DFT results

With r²SCAN, we obtain for YFeRuB2 (space group No. 119) a reflectivity for light of wavelength 450 nm of 46 %, a reflectivity for light of wavelength 550 nm of 47 %, a reflectivity for light of wavelength 633 nm of 45 % and a reflectivity for light of wavelength 650 nm of 45 %. With r²SCAN, we obtain for YCuZn (space group C2/m) a reflectivity for light of wavelength 450 nm of 44 %, a reflectivity for light of wavelength 550 nm of 56 %, a reflectivity for light of wavelength 633 nm of 64 % and a reflectivity for light of wavelength 650 nm of 65 %. With r²SCAN, we obtain for YSc2Ag6 (space group No. 12) a reflectivity for light of wavelength 450 nm of 48 %, a reflectivity for light of wavelength 550 nm of 52 %, a reflectivity for light of wavelength 633 nm of 52 % and a reflectivity for light of wavelength 650 nm of 52 %. Calculations on Hf2CS MAX phase (space group P63/mmc) with r²SCAN yield a reflectivity for light of wavelength 450 nm of 41 %, a reflectivity for light of wavelength 550 nm of 45 %, a reflectivity for light of wavelength 633 nm of 55 % and a reflectivity for light of wavelength 650 nm of 57 %.